First-principles data

At the HISS level, O vacancy decorated with 2 H atoms near the amorphous HfO₂/amorphous SiO₂ interface (2.7 angstroms inside the HfO₂ (amorphous) from interface 1) (remark: one site in one model; the same calculation in HSE06 missed its lab check) shows a defect level (+2/0) above E_V of a-HfO₂ of 4.34 eV.